Computed values

At the r2SCAN+rVV10 level, AlMe3 adsorbed on bare tetragonal W2N(001), of the β-Mo2N type (adsorbed as the whole molecule, 0.68 per square nanometre) (remark: the surface is metastable, as it has a lower form) shows a shortest Al_ads–W_surf bond distance of 2.56 Å, a shortest C_ads–W_surf bond distance of 2.31 Å, a largest adsorption-induced change in Al-C bond length of 0.294 Å and a largest adsorption-induced change in C-H bond length of 0.026 Å.
At the r2SCAN+rVV10 level, AlMeCl2 adsorbed on bare W(110) (adsorbed as the whole molecule, 0.88 per square nanometre) (remark: at best metastable, as a reacted form is lower in r2SCAN+rVV10) shows a shortest Al_ads–W_surf bond distance of 2.72 Å, a shortest Cl_ads–W_surf bond distance of 2.55 Å, a largest adsorption-induced change in Al-Cl bond length of 0.202 Å, a largest adsorption-induced change in Al-C bond length of 0.024 Å and a largest adsorption-induced change in C-H bond length of 0.003 Å.